DFT results

[ωB97X-D3(BJ)] reactant complex of the gas-phase reaction Ru(C2H5)Cp(CO) + Si(OH)3(Si(OH)3) → Ru(Si(OH)3)2(C2H5)Cp(CO), singlet; second reactant: a molecular model of an oxygen vacancy, which is an Si-Si bond; surface modeled: silica: breaking Si–Si bond length = 2.32 Å, MBO of the breaking Si–Si bond = 0.88, Ru···Si separation for the shorter bond made in the reaction = 4.49 Å, Ru–Si bond order (Mayer) for the shorter of the bonds formed in the reaction = 0.00, Ru–Si distance for the longer bond formed in the reaction = 5.11 Å, Mayer bond order of the longer Ru-Si bond formed in the reaction = 0.00
[HSE06] monoclinic ZrO2 (No. 14), Cl(O) center, lowest-energy structure taken separately for each charge (remark: the supercell may bias an open shell's anisotropy; not checked against measurements): algebraically smallest eigenvalue of P_ij, the elastic dipole tensor, in the 0 charge state (positive if the crystal expands) = 2.4 eV, second-largest principal component of the elastic dipole tensor for charge state 0 (positive if the defect expands the lattice) = 6.9 eV, largest eigenvalue of the defect force-dipole tensor at charge 0 (positive when the defect expands the lattice) = 20.6 eV
[ωB97M-V/SMD//B3LYP-D4 with 12 explicit outer waters] the aqueous equilibrium [Cu(C2H7NO)(H2O)]⁺ + C2H7NO ⇌ [Cu(C2H7NO)2]⁺ + H2O, ligand, in any protonation state: ethanolamine (remark: this method missed its lab check; the method's mean absolute error on like measurements is 1.8 log units): log10 of the complex formation constant at 25 °C = 6.0, standard Gibbs free energy of reaction at 25 °C = -34.1 kJ mol⁻¹
[HSE06-D3(BJ)//r²SCAN+rVV10] amorphous SiO2 with 4.1 OH/nm², reaction C3H9OSi* + H* → C3H10OSi at a full inhibitor layer of hexamethyldisilazane (bound by SiMe3(NHSiMe3) + H* → SiC3H9* + SiC3H11N; 2.8 per nm²), supercell area of 1.45 nm² (remark: r2SCAN+rVV10 missed its lab check on layers' densities and losses; one patch of a glass that a learned potential made; the slab has a lower form): E_rxn, adsorbed final state = 1.56 eV, energy change of reaction, with the gaseous product released from the surface = 2.31 eV, product desorption energy = 0.74 eV
[r2SCAN] hexagonal close-packed Ru(10-10) with one Si adsorbate per cell, termination with the outermost layer 0.78 Å above the one beneath it, 92 Å² surface supercell: mean Ru-Si nearest-neighbour distance for bonds between added atoms and the substrate = 2.44 Å
[ωB97M-V//ωB97X-D3(BJ)] gas-phase silylation MoH2Cp2 + SiH2Cl2 → MoH(SiHCl2)Cp2 + H2 (remark: not checked against measurements): activation enthalpy at 298 K relative to the separated reactants on the singlet surface = 158.8 kJ mol⁻¹
[HISS] fluorine substituting for oxygen in amorphous InGaZnO4 with a low density of 5.24 g/cm³, in place of an O atom that had two Ga neighbors at 1.86 and 1.88 Å and one Zn neighbor at 2.04 Å (remark: a learned potential made the glass; not checked against measurements; one site in one model): V_O filling energy per ½F2 (charge 0 vacant, +1 occupied, ε_F at the CBM, negative if energy is released) = -4.72 eV, V_O filling energy per ½F2 (charge +2 vacant, +1 occupied, ε_F at the CBM, negative if energy is released) = -4.93 eV
[r²SCAN ΔSCF on r²SCAN+rVV10 geometries] NH2/NH-terminated β-Si3N4(0001) with 6.0 NH2 nm⁻² and 6.0 NH nm⁻², N atom (in F4H3MoN2; bonded to 2 H and N; donating an H bond to F) of the adsorbed product of the step N-MoF5* + N2H4 → N-MoF4(NHNH2)* + HF (earlier: MoF6 binds at N-H and loses F as HF), adsorbate coverage of 0.67 per nm² (remark: its lab check passed, but had no case like this; the product may have lower forms): N 1s XPS binding energy referred to the vacuum level of the surface before adsorption and calibrated to a single measured peak = 403.62 eV, nitrogen 1s core-electron binding energy shift (ΔCEBE) from the same level in the substrate = 3.20 eV, initial-state contribution to the N 1s core-level shift relative to the substrate peak = 2.31 eV, final-state (screening) contribution to the N 1s binding energy shift from the substrate line = 0.89 eV
[RPBE//r²SCAN+rVV10] Mo(110) (clean surface), H2O adsorbed on a full inhibitor layer of ethanol (bound by EtOH → C2H5O* + ½ H2; 5.9 per nm²), supercell area of 1.54 nm² (remark: r2SCAN+rVV10 missed its lab check on layers' densities and losses; includes a rearrangement of the surface; the reference surface relaxed to a lower form): molecular adsorption energy (negative if bound) = 0.14 eV
[ωB97X-D3(BJ)] gaseous GaMe(OSiH3), name: methyl(siloxo)gallium: Hirshfeld atomic charge of Ga = 0.43 e, Hirshfeld charge on the CH₃ ligand = -0.10 e, Hirshfeld charge on the siloxo ligand = -0.33 e, unpaired spin population on gallium from Hirshfeld analysis = 0.69, CH3 spin population (Hirshfeld) = 0.21, Hirshfeld spin population on the siloxo ligand = 0.10
[HSE06] wurtzite AlN doped with 4.17% Sb on the cation sites, fully relaxed, single Al46Sb2N48 SQS: piezoelectrically stiffened longitudinal sound velocity along the c axis = 10.35 km/s
[r²SCAN+rVV10] o-HfO2 (Pca2₁, polar), (101) film, biaxial in-plane strain of -1% (remark: not checked against measurements): lattice parameter a = 5.229 Å, cell parameter b = 4.968 Å, lattice constant c = 5.039 Å
[rev-vdW-DF2] Br2 adsorbed on the clean TiN(100) surface, coverage 0.86 per nm², reacted: split into 2 × Br (on Ti), 1 Br-Br bond opened (remark: the same calculation in r2SCAN+rVV10 missed its lab check): adsorption energy with surface reaction, referenced to the gas-phase molecule (exothermic negative) = -4.35 eV
[HSE06+rVV10 on r²SCAN+rVV10 geometries] single Pb atom on freestanding 1H-phase MoS2 monolayer with two S vacancies on opposite faces at nearest sites, as adsorbed, periodic sheet model with 79 atoms: highest occupied level relative to vacuum on the atom side = -5.53 eV, LUMO energy referenced to vacuum at the atom-bearing face = -4.53 eV
[RPBE//rev-vdW-DF2] SiF2N(CH3)2(a) → SiFN(CH3)2(a) + F(a) on the Si-terminated (10-12) face of TaSi2 (remark: not checked against measurements): ΔE_rxn (species adsorbed separately) = 0.57 eV
[r²SCAN+rVV10] 8-cation-layer CeO2(110) slab (fluorite, Fm-3m) in vacuum, 4 HF(ads) per side per cell, cell area 42 Å² (remark: not checked against measurements): average nearest-neighbour bond length in cation plane 1 counted inwards from the surface (mean of upper and lower faces) = 2.291 Å, average nearest-neighbour bond length in cation plane 2 counted inwards from the surface (mean of upper and lower faces) = 2.334 Å, average nearest-neighbour bond length in cation plane 3 counted inwards from the surface (mean of upper and lower faces) = 2.351 Å, average nearest-neighbour bond length in cation plane 4 counted inwards from the surface (mean of upper and lower faces) = 2.350 Å